First-principles data

* MoZn3 (Pm-3m), on the lattice of TiZn3: SevenNet-l3i5 (machine-learned potential) bulk modulus B 121 GPa
* B8 ferrous oxide: HSE03 net magnetization 0.00 μB per atom
* ordered Si0.5Ge0.5 (Pmma, #51), -2.4% uniaxial strain along [001], other dimensions held: PBE lowest zone-center optical phonon frequency (negative if imaginary) 94.67 1/cm
* CdSiAsCl (P3m1, #156), on the lattice of CdSiSbCl: LAK electronic density of states near the Fermi level (within about 0.2 eV) 0.231 states/eV per atom
* Li2VInO4 (P2/m, #10): SevenNet-0 (machine-learned potential) mean atomic volume 10.5 Å^3/atom
* perovskite magnesium metagermanate (Pnma, #62), -3% uniaxial strain along [001]: mBJ electron band mass 0.46 mₑ
* ordered Hf0.75Zr0.25Se2 (C2/m, #12), C2/m order: r²SCAN+rVV10 calculated Eg 0.73 eV
* BaMnPAs (I4/mmm, #139), +1.6% biaxial strain in the (110) plane: PET-OMat-S (machine-learned potential) mean atomic volume 22.6 Å^3/atom
* ordered Sn0.625Si0.375 (P3m1, #156), +0.75% biaxial strain in the (0001) plane: PW91 electronic density of states near the Fermi level (within about 0.2 eV) 0.120 states/eV per atom, strain energy 0.745 meV per atom, average of the two in-plane principal stresses (tension taken as positive) 0.632 GPa
* FePt2Ni (P4/mmm, #123), +3% biaxial strain in the (110) plane, other dimensions held: PBEsol (remark: doubtful) electronic density of states near the Fermi level (within about 0.2 eV) 0.814 states/eV per atom, mean carrier speed at the Fermi energy 3.309 10⁵ m/s
* Co3PbC (Pm-3m, #221): SevenNet-0 (machine-learned potential) GH 35.47 GPa, Young's modulus (Voigt–Reuss–Hill average) 98.84 GPa, second-order elastic constant C11 210.6 GPa, second-order elastic constant C12 126.2 GPa, second-order elastic constant C44 31.60 GPa, isotropic Poisson ratio (VRH) 0.393
* CrVS4 (P-6m2, #187), +1.5% biaxial strain in the (0001) plane, other dimensions held: PBE+D3(BJ) average distance from each atom to its closest neighbor 2.323 angstrom, shortest V nearest-neighbour distance 2.340 angstrom, maximum first-shell bond length around vanadium 2.340 angstrom